Calculated properties

a Si vacancy near the interface of HfO2/SiO2 on Si(110), 2.7 Å into the Si from interface 4, the lower (110) face of Si against SiO2, at a site bonded to 4 Si by HSE06 hybrid DFT (remark: one site in one model; a nearby site is lower; a lower state of another sort isn't counted; not converged with the cell's size; this method missed its lab check) => +1/0 CTL with respect to the VBM of Si 0.36 eV, E_C − E_t (+1/0, Si) 0.76 eV, E_t − E_v (+1/0), a-HfO2 2.94 eV, thermodynamic transition level (+1/0), energy below the conduction band minimum of amorphous HfO2 2.62 eV, E_t − E_v (+1/0), a-SiO2 3.95 eV, thermodynamic transition level (+1/0), energy below the conduction band minimum of amorphous SiO2 3.53 eV
gold on the silicon site near the Si4O5N2/silicon(001) interface, in the silicon, 3.4 Å away from interface 1 by TASK (remark: one site in one model) => 0/-1 CTL with respect to the VBM of Si 0.30 eV
boron on the silicon site near the SiO2/silicon(001) interface, in the silicon, 0.6 Å away from interface 1 by HSE06 hybrid DFT (remark: one site in one model; one charge is only metastable; this method missed its lab check) => +1/0 CTL with respect to the VBM of Si -0.40 eV
near-interfacial V_Si center in a Si3N4-on-Si(111) stack, 3.7 Å on the Si side of interface 1, site bonded to 4 Si atoms by r2SCAN meta-GGA (remark: one site in one model; the defect moves or rebonds away from this site; the same calculation in HSE06 missed its lab check) => 0/-1 CTL with respect to the VBM of Si 0.66 eV
near-interfacial V_Si center in an Al2O3-on-Si(001) stack, 1.8 Å into the Si from interface 2, the lower (001) face of Si against Al2O3, at a site bonded to 4 Si by HISS (remark: one site in one model; one charge is only metastable; the defect moves or rebonds away from this site; includes a wider rearrangement of the stack; not converged with the cell's size; the same calculation in HSE06 missed its lab check) => +2/0 CTL with respect to the VBM of Si -0.02 eV